Simulation summary

C6H9Cl3N2O5Sn (space group P-1) was studied in r2SCAN+rVV10 shifted to the HSE06 gap, where its index of refraction at 589 nm along a principal axis tilted 42° from a equals 1.61, its n (λ = 589 nm, E at 41° to b) equals 1.67 and its refractive index at 589 nm at 28° to the c axis equals 1.76.